Calculations on CO₂ (P4₂/mnm, no. 136) with HSE06+D3(BJ) yield a computed band gap E_g of 8.39 eV.
With DFT-PBEsol, we obtain for CuBC₄N₄ (P4̄3m, no. 215) (biaxially strained by +2% in the (110) plane) a computed band gap E_g of 3.21 eV.
With BLYP, we obtain for AgCo₄ (I4/m, no. 87) a computed band gap E_g of 0.00 eV.
With BLYP, we obtain for Nb₈Cu (I4/mmm, no. 139) a computed band gap E_g of 0.00 eV.
Calculations on LaInGa (P6₃/mmc, no. 194) with DFT-PBEsol yield a computed band gap E_g of 0.00 eV.
With DD-RSH-CAM, we obtain for CuAl₃As₂S₂ (P4̄m2, no. 115) a computed band gap E_g of 2.57 eV.
Calculations on Al₂F₃ (C2/m, no. 12) with DFT-HSE06 (remark: doubtful) yield a computed band gap E_g of 0.24 eV.
With DFT-PBEsol, we obtain for Ga₃Sc₅N₇P (P3m1, no. 156) a computed band gap E_g of 0.00 eV.